When tetragonal LaAcCoAlO6 (#131) is calculated with TASK, the calculated bandgap is 1.55 eV.